Computed values

crystal, case, theory, remark, atoms-in-molecules (AIM) charge on the Al undergoing attack [e], Bader charge on the leaving O atom [e]
non-crystalline LaAlO3, "reaction Al-O + CH3OH → Al-OCH3 + H-O of one molecule with one Al-O bond, at one 1.81 Å bond picked as typical, with the attacked Al bonded to 4 O, and the leaving O to 2 Al and 2 La at angles of 94°, 97° and 158° to the bond, before the molecule comes", r²SCAN+rVV10, a learned potential made the glass, 2.46, -1.62